Computed values

At the r²SCAN level, tetragonal Al₂Pt₉Zr in #123 shows a mean interband ε2 from 800 to 2500 nm of 28. According to r²SCAN, tetragonal Ru₂VTa in #123 has a mean interband ε2 from 800 to 2500 nm of 38. At the r²SCAN level, monoclinic Cu₂Ni₃Ti₂ in #12 shows a mean interband ε2 from 800 to 2500 nm of 30. At the r²SCAN level, tetragonal Mo₆WNb in #123 shows a mean interband ε2 from 800 to 2500 nm of 32. At the r²SCAN level, monoclinic Zn₂RuLa in #11 shows a mean interband ε2 from 800 to 2500 nm of 42. At the r²SCAN level, hexagonal RuCo₃Y₂ in #194 shows a mean interband ε2 from 800 to 2500 nm of 45. At the r²SCAN level, monoclinic Zn₃Au₉La in #12 shows a mean interband ε2 from 800 to 2500 nm of 54. According to r²SCAN, Hf2BiP in P63/mmc has a mean interband ε2 from 800 to 2500 nm of 35.